Computed values

| Formula | Space group | Case | Method | E(ε) − E(0) [meV per atom] | Average in-plane stress (tensile positive) [GPa] |
|---|---|---|---|---|---|
| monoclinic WNbS3Te | Pm, No. 6 | +1% (001) biaxial strain | PBE+D3(BJ) | 2.105 | 2.054 |